Calculated properties

crystal	system	theory	remark	A_iso(²⁹Si) [MHz]	anisotropic ²⁹Si hyperfine constant b (A∥ = a + 2b) [MHz]
4H-SiC	F(C)–B(Si) center, 4H polytype, charge +1, spin 1/2, on the hexagonal site of Si and the quasi-cubic site of C, about C1 symmetry, nucleus: Si with 4 C at 1.89 to 1.92 Å, 3.11 Å from the atom with the most spin	r²SCAN on HSE06 geometries	this charge is never the stable one; the isotropic part lacks core polarization	-104	-0.90